Simulation summary

formula  system  method  remark  result
W(110) + (2×1)-O(3-fold hollow) at θ = 1/2  MoO2Cl2 adsorbed on a full inhibitor layer of aniline (bound by aniline → C6H6N* + ½ H2; 3.5 per nm²), slab cell with a surface area of 1.70 nm²  r²SCAN+rVV10  -  smallest separation between an Mo atom of the molecule and an H atom of an inhibitor 3.18 angstrom; height of the precursor Mo atom above the topmost heavy atom of the undisturbed layer 2.7 angstrom; net Bader charge of the adsorbed molecule -0.21 e
hydroxylated monoclinic ZrO2(-111) facet bearing 4.5 bridging OH groups per square nanometer  reaction O-H* + HfCp2Cl2 → O-Hf(C5H5)Cl2* + CpH (HfCp2Cl2 = dichlorobis(cyclopentadienyl)hafnium), 1.33 nm² periodic slab, gas held at 10 Pa  transition-state theory on r²SCAN+rVV10  this method missed its lab check on sticking probabilities; a higher saddle may lie on the way; a lower path may exist; includes a rearrangement of the surface; other bonds change too  activation energy for reaction out of the adsorbed state from the Arrhenius equation at 250 °C 0.96 eV; log10 of the prefactor of the reaction from the adsorbed state in s⁻¹ at 250 °C 13.6; log10[k(250 °C)/s⁻¹] for the adsorbed precursor state reacting 4.4
(110) face of silicon in which every outermost atom carries one hydrogen atom  reaction Si-H* + Hf(MeCp)2Me(OMe) → Si-Hf(MeCp)2Me* + MeOH (Hf(MeCp)2Me(OMe) = methoxo(methyl)bis(methylcyclopentadienyl)hafnium), slab cell with a surface area of 1.25 nm²  ωB97M-V//r²SCAN+rVV10  not checked against measurements  reaction energy before product desorption, relative to the separated reactants 1.18 eV; reaction energy from the separated reactants to the separated products 1.59 eV; reaction energy between isolated reactants and isolated products, surface annealed 1.16 eV; energy of desorption of the volatile product 0.42 eV
clean distorted cubic-phase TaN(100)  reaction Ru(C6H6)(chd) → C12H13Ru* + H* (by C-H scission, on the surface's metal atoms; Ru(C6H6)(chd) = (benzene)(1,3-cyclohexadiene)ruthenium), slab cell with a surface area of 1.54 nm²  optB88-vdW//r²SCAN+rVV10  not checked against measurements; a structure isn't fully relaxed; its electronic state is in doubt; the ideal slab's distortion is peculiar to this cell  reaction energy before product desorption, relative to the separated reactants -2.12 eV
pristine Cu(111)  reaction Mo(C6H6)2 → C12H11Mo* + H* (by C-H scission), slab cell with a surface area of 0.88 nm²  optB88-vdW//r²SCAN+rVV10  not checked against measurements; a structure isn't fully relaxed  reaction energy to the adsorbed products relative to the separated reactants (annealed surface) -0.93 eV
bare TiN(100) slab  reaction Ru(EtCp)(NC4H4) → C11H12NRu* + H* (by C-H scission, on the surface's metal atoms; Ru(EtCp)(NC4H4) = (ethylcyclopentadienyl)(pyrrolyl)ruthenium) at a full inhibitor layer of acetic acid (bound by AcOH → C2H3O2* + ½ H2; 5.6 per nm²), less one molecule per cell,, slab cell with a surface area of 1.78 nm²  optB88-vdW//r²SCAN+rVV10  not checked against measurements; from a constrained structure, not a true saddle  energy of the transition state with respect to the separated reactants 0.21 eV; shift of the transition-state energy by the inhibitor, inhibited less uninhibited surface, each at its best site 0.79 eV
Cu2O(100) with 5.6 bridging OH per nm² (a model of copper's native oxide)  tetrakis(dimethylamido)hafnium adsorbed on a full inhibitor layer of acetic acid (bound by AcOH + OH* → C2H3O2* + H2O; 5.6 per nm²), less one molecule per cell,, 1.43 nm² cell  r²SCAN+rVV10  not checked against measurements  non-dissociative adsorption energy (negative if bound) -0.96 eV
pristine Ru(0001)  reaction Ru(acac)2(CO)2 → Ru(acac)2(CO)* + CO* (Ru(acac)2(CO)2 = bis(acetylacetonato)dicarbonylruthenium) at a full inhibitor layer of acetylacetone (enol) (bound by Hacac → C5H7O2* + ½ H2; 2.5 per nm²), less one molecule per cell,, 1.57 nm² periodic slab, gas held at 10 Pa  transition-state theory on rev-vdW-DF2//r²SCAN+rVV10  not checked against measurements; the product can fall back, so it assumes a further step that takes 1 s; with estimated vibrations  log10(net TOF / s⁻¹) at 150 °C, without competing reactions -2.8; log10(net TOF / s⁻¹) at 250 °C, without competing reactions -4.8; log10(net TOF / s⁻¹) at 350 °C, without competing reactions -6.5
amorphous HfO2 surface with an OH density of 6.7 nm⁻²  HfCl4 adsorbed on a full inhibitor layer of phenylphosphonic acid (bound by PhPO3H2 + OH* → PC6H5O3* + H* + H2O; 3.3 per nm²), less one molecule per cell,, slab cell with a surface area of 1.19 nm²  ωB97M-V//r²SCAN+rVV10  not checked against measurements; includes a rearrangement of the surface; one patch of a glass that a learned potential made  non-dissociative adsorption energy (negative if bound) -1.80 eV
amorphous Si3N4 surface with 4.3 F atoms and 4.3 NH groups per nm²  reaction F* + Hf(MeCp)2Me(OMe) → OMe* + Hf(MeCp)2MeF (Hf(MeCp)2Me(OMe) = methoxo(methyl)bis(methylcyclopentadienyl)hafnium), 1.16 nm² periodic slab, gas held at 10 Pa  transition-state theory on optB88-vdW//r²SCAN+rVV10  r2SCAN+rVV10 missed its lab check on sticking probabilities; a higher saddle may lie on the way; its edge-sharing tetrahedra may be unusually reactive; one patch of a glass that a learned potential made; the slab has a lower form  log10(net TOF / s⁻¹) at 150 °C, without competing reactions -4.4; log10(net TOF / s⁻¹) at 250 °C, without competing reactions -4.5; log10(net TOF / s⁻¹) at 350 °C, without competing reactions -4.5; log10(net TOF / s⁻¹) at 450 °C, without competing reactions -4.5
rutile SnO2(110), hydroxylated (terminal OH: 4.7 nm⁻², bridging OH: 4.7 nm⁻²)  reaction O-[C3H9Si]* + MoCl5 → O-MoCl4* + [C3H9Si]Cl at a full inhibitor layer of (dimethylamino)trimethylsilane (bound by SiMe3(NMe2) + H* → SiC3H9* + C2H7N; 2.3 per nm²), less one molecule per cell,, slab cell with a surface area of 1.29 nm²  rev-vdW-DF2//r²SCAN+rVV10  not checked against measurements; sensitive to the slab's thickness  reaction energy before product desorption, relative to the separated reactants -1.20 eV; reaction energy from the separated reactants to the separated products -0.53 eV
wurtzite CoO(0001) with 5.7 bridging OH per nm² (a model of cobalt's native oxide)  reaction [C6H6N]* + MoO2Cl2 → Cl* + [C6H6N]MoO2Cl at a full inhibitor layer of aniline (bound by aniline + OH* → C6H6N* + H2O; 3.6 per nm²), less one molecule per cell,, 1.40 nm² cell  optB88-vdW//r²SCAN+rVV10  not checked against measurements; this method nearly closes the oxide's gap  reaction energy before product desorption, relative to the separated reactants -1.90 eV
hydroxylated hexagonal La2O3(0001) slab with a surface OH concentration of 10.0 nm⁻²  reaction O-H* + RuO4 → O-RuO3(OH)*, slab cell with a surface area of 1.20 nm²  r²SCAN+rVV10  the slab has a lower form; the surface has many forms, and lower ones may exist  net Bader charge of the reacting Ru atom at the TS 2.42 e
bare Mo(110)  reaction MoO2Cl2 → MoO2Cl* + Cl* at a full inhibitor layer of pyridine (bound by pyridine → C5H4N* + ½ H2; 4.6 per nm²), 1.54 nm² cell  r²SCAN+rVV10  -  shorter reacting Mo-Cl distance at the transition state 2.38 angstrom; reacting Mo-Cl distance at the transition state (longer of two) 3.10 angstrom
alpha-cristobalite SiO2(101) with 4.9 surface hydroxyls per nm² present as single silanols  reaction O-H* + Hf(MeCp)2Me(OMe) → O-Hf(MeCp)2Me* + MeOH (Hf(MeCp)2Me(OMe) = methoxo(methyl)bis(methylcyclopentadienyl)hafnium), 1.63 nm² periodic slab, gas held at 10 Pa  transition-state theory on HSE06-D3(BJ)//r²SCAN+rVV10  r2SCAN+rVV10 missed its lab check on sticking probabilities  activation energy for reaction out of the adsorbed state from the Arrhenius equation at 250 °C 0.34 eV; log10[k(250 °C)/s⁻¹] for the adsorbed precursor state reacting 7.6; log10 of the backward rate constant (s⁻¹) at 250 °C 3.4; log10 of the probability of reaction per gas-surface collision at 250 °C -1.2
a-MoO3 with 4.1 OH/nm² (Mo native oxide model)  reaction O-H* + Hf(NMe2)4 → O-Hf(NMe2)3* + HNMe2 (Hf(NMe2)4 = tetrakis(dimethylamido)hafnium) at a full inhibitor layer of 3-hexyne (bound by hexyne + H* → C6H11*; 2.7 per nm²), less one molecule per cell,, slab cell with a surface area of 1.46 nm²  HSE06-D3(BJ)//r²SCAN+rVV10  not checked against measurements; a surface atom is drawn up, over an unknown barrier; from a constrained structure, not a true saddle; one patch of a glass that a learned potential made  energy of the transition state with respect to the separated reactants -1.02 eV